First-principles data

PbCa3Se4 (I4/mmm) by WC (remark: doubtful: it includes the strain energy of another functional's geometry) => energy relative to the ordered P4/mmm structure 0.077 meV/atom
ordered Cd0.5Hg0.5Se (Fd-3m) by PET-OMAD-S (machine-learned potential) => energy relative to the ordered P4/mmm structure 13.37 meV/atom
IrRu2Ti3 (I4/mmm), I4/mmm-ordered, unlike-pair fraction 67% by OFR2 (remark: doubtful: it includes the strain energy of another functional's geometry) => energy relative to the ordered P4/mmm structure -5.856 meV/atom
ordered Ba0.25Ca0.75Se (I4/mmm) by PBEsol+D3 (remark: doubtful: it includes the strain energy of another functional's geometry) => energy relative to the ordered P4/mmm structure 4.343 meV/atom
TlMoOF2 (Imma), C2/m atomic arrangement by BLYP (remark: doubtful: it includes the strain energy of another functional's geometry) => energy relative to the ordered P4/mmm structure -49.23 meV/atom
ordered Ba0.75Ca0.25S (I4/mmm) by hybrid DFT (HSE06) => energy relative to the ordered P4/mmm structure -4.859 meV/atom
ordered PbSe0.5Te0.5 (Fd-3m) by GFN1-xTB (tight binding) => energy relative to the ordered P4/mmm structure -55.48 meV/atom
Zn2RuZr3 (I4/mmm), I4/mmm-ordered, unlike-pair fraction 56% by SG4 (remark: doubtful: it includes the strain energy of another functional's geometry) => energy relative to the ordered P4/mmm structure 28.47 meV/atom